Computed values

## tetragonal Ca2VO4 in I4/mmm
HSE06 results
remark: doubtful
calculated band gap: 1.9 eV